{"compound": "Sc3In3Ga2BAl3N12", "space_group": "P3, no. 143", "method": "DFT (r2SCAN)", "E_f [eV/atom]": -0.9}
{"compound": "MgS", "space_group": "P63mc, no. 186", "method": "DFT (LDA)", "E_f [eV/atom]": -1.5, "measured": "MgS (cubic, Fm-3m): formation enthalpy = -1.791 eV/atom (298 K)"}